| compound | symmetry | system | method | remark | result |
|---|---|---|---|---|---|
| isolated neutral Sc–Rb diatomic system | - | head-on impact, CM-frame energies, lowest electronic state obtained | scalar-relativistic PBE0 | not checked against measurements | r_min at 1000 eV 0.555 Å; r_min at 3000 eV 0.383 Å |
| an extra Hf atom in amorphous Ta36Si14N50 | - | relaxed from the largest voids, mean over sites | RPBE on r2SCAN geometries | the same calculation in r2SCAN missed its lab check; a learned potential made the glass; the glass settled further at some sites; single hops understate the barrier to diffusion | single-hop diffusion barrier, easiest hop 2.55 eV; saddle-point energy of the lowest-barrier hop relative to bulk Hf 0.88 eV |
| Si- and Sn-codoped o-HfO₂ (Pca2₁), Si at 3.12% and Sn at 3.12% of the cation sublattice | - | zero stress, one Hf₃₀SiSnO₆₄ special quasirandom structure (SQS) | r2SCAN+rVV10 | not checked against measurements | BH 191 GPa; shear modulus (Voigt–Reuss–Hill average) 104 GPa |
| hydroxylated α-Al2O3(0001), with 15.3 bridging OH per nm² | - | Al atom (in AlCl2; bonded to 2 Cl, and to 3 O of the surface) of the adsorbed product of the step O-H* + AlCl3 → O-AlCl2* + HCl, coverage 0.73 per nm² | r2SCAN on r2SCAN+rVV10 geometries | the product may have lower forms | Bader atomic charge q(Al) in the electronic ground state 2.47 e; Bader charge of Al with the core hole (hole charge included) 2.76 e; Bader electrons gained by the adsorbate upon core-hole creation (overestimates the charge transfer) 0.35 |
| gas-phase reaction CH3CH2I → C2H5 + I | - | - | r2SCAN-D4//PBE0-D3(BJ) | - | ΔH_rxn at 298 K 211.4 kJ mol⁻¹ |
| monoclinic P21/c Hf₀.₅Zr₀.₅O₂ with 3.12% cation-site Mg doping and 1.56% of O sites vacant for charge compensation | - | zero stress, one Zr₁₆Hf₁₅MgO₆₃ special quasirandom structure (SQS) | HSE06 | not checked against measurements | pseudocubic short-axis length 5.142 Å; length of the middle pseudocubic axis 5.180 Å; largest pseudocubic lattice parameter 5.308 Å |
| Si | - | substitutional Te atom, charge +1, spin 1/2, about Td symmetry, nucleus: Si with 3 Si at 2.34 Å and 1 Te at 2.65 Å, with the most spin, mean of 4 alike | HSE06 | probably depends on the cell's size; sensitive to the k-mesh; the isotropic part lacks core polarization | eigenvalue of A(²⁹Si) closest to zero -0.71 MHz; ²⁹Si principal hyperfine coupling constant (intermediate in magnitude) -0.71 MHz; silicon-29 hyperfine interaction along the principal axis of strongest coupling -29.0 MHz |
| CuAl2 | I4/mcm | Ag on Al's site | LAK + defect scattering theory | not checked against measurements | direction-averaged residual resistivity per atomic percent in the dilute limit 4.25 μΩ cm per at.% |
| a-InGaZnO (In:Ga:Zn = 2:3:1) | - | Ga atom (neighbours O at 1.78, 1.82 and 1.91 Å; nearest metal In at 3.09 Å; 1.77 Å from the defect) at an O vacancy (charge +1; the missing O was bonded to 2 In and 1 Ga; nearest metals In at 1.7 Å, Ga at 1.8 Å, In at 2.5 Å, Ga at 2.9 Å and Zn at 3.0 Å) | HSE06 on r2SCAN geometries | not checked against measurements; a learned potential made the glass; this method's Ga and In couplings were 30 to 70% too small in two measured radicals; the isotropic part lacks core polarization; this form is never the stable one in HSE06 | a_iso for ⁶⁹Ga 685 MHz; ⁶⁹Ga hyperfine tensor eigenvalue closest to zero 633 MHz; intermediate-magnitude principal value of the ⁶⁹Ga hyperfine tensor 637 MHz; principal ⁶⁹Ga HFCC (largest in magnitude) 785 MHz |
| gaseous TiCl3(OCH2CF3) | - | name: trichloro(2,2,2-trifluoroethoxo)titanium | ωB97X-D3(BJ) | - | r(Ti-Cl) (center to ligand) 2.169 Å; interatomic distance d(Ti-O) 1.737 Å; Cl-Ti-Cl bond angle 110 °; θ_min(Cl–Ti–O) 108 °; largest Cl–Ti–O bond angle 109 ° |
| clean a-InGaZnO₄ slab | - | C atom (in CH3; bonded to 3 H, and to In of the surface) of reacted AlMe3 (split into C2H6Al (on O and Zn) and CH3 (on In)), surface coverage 0.86 nm⁻² | PBEsol ΔSCF on r2SCAN+rVV10 geometries | not checked against measurements; one small patch, and a learned potential made the glass; other products may be lower | C 1s core-electron binding energy shift (ΔCEBE) relative to C attached to 3 H and Al in an isolated Al(CH3)3 molecule 0.00 eV |
| V_O near the interface of m-HfO₂ (001) over amorphous SiO₂ | - | 6.0 Å into the amorphous SiO2 from interface 1, total charge 0, reaction: Si-Si + H2O → Si-OH + H-Si | r2SCAN+rVV10 + transition-state theory with a kT/h prefactor | one path at one site in one model; may include a change elsewhere in the stack; not checked against measurements | log10(kf/s⁻¹) with zero-point energy correction at 125 °C -8.0; log10(kf/s⁻¹) with zero-point energy correction at 400 °C 0.8; decadic logarithm of the ZPVE-corrected rate constant of the reverse reaction in s⁻¹ at 125 °C -17.0; decadic logarithm of the ZPVE-corrected rate constant of the reverse reaction in s⁻¹ at 400 °C -4.6 |
| clean (110) surface of tungsten | - | reaction MoCl5 → MoCl4* + Cl*, in-plane cell area 1.13 nm² | optB88-vdW//r2SCAN+rVV10 | not checked against measurements | reaction energy with the products still adsorbed, referenced to the separated reactants -6.12 eV |
| amorphous In-Ga-Zn oxide (In:Ga:Zn = 1:1:2) | - | In atom (bonded to 6 O at 2.05 to 2.48 Å), defect-free, quenched sample 5 | r2SCAN with semicore states | such values missed their lab check, which had only other elements; a learned potential made the glass | ¹¹⁵In nuclear quadrupole coupling constant (C_Q) 81 MHz |
| hydroxylated bixbyite In₂O₃(111) (3.4 bridging OH nm⁻²) after exchange of 2.3 OH nm⁻² for Br | - | removal of one surface atom as InBr3(g), 1.78 nm² slab cell | HSE06//r2SCAN+rVV10 | not checked against measurements; an upper bound | removal energy of the most easily removed site found, with surface species providing any ligands 6.95 eV |
| free-standing (001) slab of polar orthorhombic (Pca21) ZrO₂ with 12 cation layers | - | P ∥ c, F⁻(ads) on the P+ face and substitutional F_O on the P− face, 1 of each per 27 Å² cell | r2SCAN on r2SCAN+rVV10 geometries | not checked against measurements; rough, as the bare film leaves this phase | energy change ΔE on adding charges to the faces of the bare film by uptake of HF and loss of H₂O (per pair, negative when favoured) -2.450 eV |
| Co substituting for Ru at the Σ3 (112)[1-10] symmetric tilt grain boundary in CsCl-type RuAl | - | 1.15 solute atoms per nm² | PBEsol + Landauer transport | the same calculation in r2SCAN missed its lab check on pure metals' clean boundaries; the functionals differ widely on the added resistance; what a magnetic solute adds depends strongly on the functional; the functionals differ on the solute's moment; may not be converged | spin-up specific resistance 1.42 fΩ m²; AR_↓ 1.31 fΩ m² |
| PtO⁻ formation by electron attachment to gas-phase PtO₂ with loss of a neutral oxygen atom | - | - | r2SCAN-D4//ωB97X-D3(BJ) | not checked against measurements | thermodynamic energy threshold E_thr at 0 K 2.96 eV |
| amorphous In-Ga-Zn oxide (In:Ga:Zn = 1:4:1) | - | Ga atom (neighbours O at 1.83, 1.84, 1.87 and 1.90 Å; nearest metal Ga at 2.87 Å; 2.75 Å from the defect) at interstitial H (charge +1; as a hydroxyl; nearest metals Ga at 2.5 Å, In at 2.7 Å, Ga at 2.8 Å, In at 3.1 Å and Ga at 3.2 Å) | LAK ΔSCF on r2SCAN geometries | not checked against measurements; a learned potential made the glass; without the cell's charged background, about 0.2 eV higher per unit of positive charge | Ga 2p chemical shift in binding energy, referenced to the average of all Ga sites in the defect-free film 0.11 eV |
| a-In-Zn-O (cation ratio In:Zn = 1:1) | - | Zn atom (bonded to 4 O; to 5 O without the defect; 3.51 Å from the defect) at an O vacancy holding two H (charge +2; as one H on metal and a hydroxyl; the missing O was bonded to 4 In; nearest metals In at 1.9 Å, In at 2.2 Å, In at 2.3 Å, In at 2.3 Å and Zn at 3.5 Å) | r²SCAN | not checked against measurements; a learned potential made the glass; without the cell's charged background, about 0.2 eV higher per unit of positive charge; with the core hole its sign may differ | initial-state Zn 1s core-level binding energy shift relative to the Zn average in the defect-free film 0.00 eV; initial-state Zn 1s core-level binding energy shift relative to the same atom in the defect-free structure 0.23 eV |
| SrTiO₃ (perovskite, 8 f.u. cell, 1 Ba in place of Sr) | - | stress-free, space group P1, pseudocubic axes a ≤ b ≤ c | LDA | not checked against measurements; functionals disagree on how polar it is; the cell is polar, so this may be a frozen ferroelectric's response; omits the quantum motion that keeps real SrTiO3 non-polar; includes local shifts around the defects | ionic dipole moment per unit volume from formal charges 4.1 μC/cm² |
| (NH₂ + H)/AlN(101̄0) at full coverage (one NH₂ atop each surface Al, one H atop each surface N) | - | band of the bend of NH bonded to Al and Mo (mixed with the antisymmetric Mo-O stretch of O bonded to Mo; one mode per cell) at the reacting site after the step N-H* + MoO2Cl2 → N-MoO2Cl* + HCl, 0.9 nm² per periodic cell | PBEsol | not checked against measurements; the product may have lower forms; rough, from few k-points | infrared band strength per cell, summed over the two in-plane axes 71 km/mol |
| reaction Rh(MeCp)(chd)* → Rh(chd)* + (MeCp)* on Rh(111) | - | chd: 1,3-cyclohexadiene | RPBE//rev-vdW-DF2 | the path may rise further; only an estimate, as no saddle converged; the reactant is unbound in this method, so this means little | Ea from the adsorbed reactant 0.43 eV |
| aqueous cleavage of the Si-N bond of Si(NHSiH3)2F-NHSiH3 (a cluster model of silicon nitride) by NH2OH (by its O) | - | 3 extra explicit H2O, [etchant] = 1 M, associative pathway | ωB97M-V/SMD//B3LYP-D4 | this method missed its lab check | electronic energy ΔE of the third TS (rupture of the Si–N bond) measured from the isolated reactants -22.8 kJ mol⁻¹; electronic energy of the post-reaction complex with respect to the separated reactants -68.9 kJ mol⁻¹ |
| one gold atom on a free-standing, defect-free hexagonal BN monolayer | - | - | rev-vdW-DF2 on r2SCAN+rVV10 geometries | not checked against measurements | out-of-plane migration barrier through the layer from the landing site 7.88 eV |
| gaseous Ta(OH)2⁻ | - | triplet, anion of: dihydroxotantalum | ωB97X-D3(BJ) | - | zero point energy (ZPE) 0.633 eV; harmonic frequency of the softest vibrational mode 93 cm-1; highest normal-mode frequency (harmonic) 4014 cm-1 |
| scandium copper silicide (Sc₃Cu₄Si₄) | Immm, orthorhombic | crystal structure from r²SCAN, cell edges a, b, c in order of increasing length | LAK + Boltzmann transport with a constant mean free path | the same calculation in r2SCAN missed its lab check; so anisotropic that a polycrystal's value can lie far from the mean | effective carrier density derived from the magnitude of the averaged Hall coefficient at 295 K 0.827 ×10²² cm⁻³; Hall-effect mobility at 295 K per nm of carrier mean free path 2.67 cm2/V·s |
| bare Ru(0001) | - | C atom (bonded to 2 H and C, and to 2 Ru of the surface) of intact adsorbed (2,4-dimethylpentadienyl)(ethylcyclopentadienyl)ruthenium, coverage 0.99 per nm² | r2SCAN on r2SCAN+rVV10 geometries | partly dissociated, with a bond stretched by over 18% | Bader atomic charge q(C) in the electronic ground state -0.23 e; Bader charge of C with the core hole (hole charge included) -1.06 e; Bader electrons gained by the adsorbate upon core-hole creation (overestimates the charge transfer) 0.82 |
| MoF₅* + H* → MoF₄* + HF* on the Si-terminated (101̄1) surface of hexagonal MoSi₂ | - | - | r2SCAN+rVV10//rev-vdW-DF2 | this method puts whole depositions too far uphill; the surface itself rearranges | reaction energy E_rxn, non-interacting separate adsorbates 1.28 eV |
| (Y, V) co-doped monoclinic ZrO₂ (P21/c) with 3.12% Y and 3.12% V on the cation sites | - | zero stress, one Zr₃₀YVO₆₄ special quasirandom structure (SQS) | r2SCAN+rVV10 | - | angle between the a and c axes of the monoclinic cell (β) 99.0 °; volume per cation 35.16 Å^3 |
| a-In-Zn-O (cation ratio In:Zn = 1:3) | - | O atom (bonded to 3 In and 1 Zn; 3.13 Å from the defect) at an O vacancy holding one H (charge +1; as H on metal; the missing O was bonded to 1 In and 3 Zn; nearest metals Zn at 2.0 Å, Zn at 2.0 Å, In at 2.4 Å, Zn at 2.4 Å and Zn at 3.2 Å) | HSE06 on r2SCAN geometries | such values missed their lab check; a learned potential made the glass | ¹⁷O QCC (C_Q) 3.29 MHz |
| cobalt silicide (CoSi₂) | Fm3̄m, cubic | cubic fluorite, constant equitriaxial tension of 2 GPa plus stretching along [111], other σ components relaxed, Δσ and Δε taken from the equitriaxial state | r²SCAN | the structure may change to another form before the highest stress | lateral strain in the [11̄0] direction at 9.4% elongation -2.8 %; lateral strain in the [11̄0] direction at 10% elongation -3.0 %; lateral strain in the [11̄0] direction at 12.5% elongation -3.5 %; lateral strain in the [11̄0] direction at 15% elongation -3.9 %; lateral strain in the [11̄0] direction at 17.5% elongation -4.2 %; lateral strain in the [11̄0] direction at 20% elongation -4.5 % |